r²SCAN+rVV10 run on orthorhombic InBF4(0 0 1) surface [Pnma] finished: surface energy = 0.16 J/m^2
r2SCAN run on orthorhombic Li2Ge2O5(0 1 0) surface [Ccc2] finished: surface energy = 0.45 J/m^2